Simulation summary

When tetragonal NaCaRh4Ge4 [P4/mmm, tetragonal] is calculated with r²SCAN, the free-carrier plasma frequency is 4.21 eV, the RMS Fermi velocity is 6.22 ×10⁵ m/s, the ρ0 × λ is 17.9 ×10⁻¹⁶ Ω m², the plasma frequency along the direction where it is lowest is 3.86 eV, the largest principal value of ωp is 4.82 eV and the product of resistivity and electron mean free path along the most favourable axis is 14.8 ×10⁻¹⁶ Ω m².